Calculated properties

antiperovskite Ca₃TlN was studied in DFT (PBE), where its ΔEf equals -0.63 eV atom⁻¹.
K2AuSb (Cmcm) was studied in r2SCAN+rVV10, where its volume per atom equals 32.9 A^3/atom.